Calculated properties

DFT (r2SCAN) predicts that the recoil ejection of AlF2 from the surface of rearranged form of amorphous Al2O3 with F, then modified (O replaced by 2 F: 0.9 per nm²) (outward momentum normal to the surface imparted to the entire AlF2 moiety, attached via 2 Al–O bonds with its Al lying 1.32 Å beneath the topmost atom, 1.11 nm² simulation cell, 0 K) (remark: a learned potential made the glass) has a mean length of its Al-O bonds to the surface (before the kick) of 1.81 Å, a mean Al-F bond length within the group (before the kick) of 1.65 Å, a total Bader charge of the group (before the kick) of 0.79 e, a Bader charge of the kicked Al (before the kick) of 2.49 e and a mean Bader charge of the O bonded to it (before the kick) of -1.65 e.